First-principles data

MnFe3Al2 (space group P-3m1) by DFT-PBEsol (remark: doubtful) => density of states N(E) averaged over approximately E_F ± 0.4 eV 1.164 states/eV per atom, spin polarization P close to the Fermi level 53.84 %, largest single-site spin moment (m_max) 2.156 Bohr magnetons